First-principles data

## freestanding (112)-oriented tetragonal HfO2 (P42/nmc) thin film with a thickness of 8 cation layers, indices for (a, b, c) = (3.6, 3.6, 5.2) Å, substitutional NH on O sites, 1 per 36 Å² on each side
r²SCAN+rVV10 results
remark: not checked against measurements; it may have no barrier to the lower form; only metastable
mean bond length of OH bound to 2 cations (at the surface): 2.31 Å
mean Bader charge of OH bound to 2 cations (at the surface): -0.73 e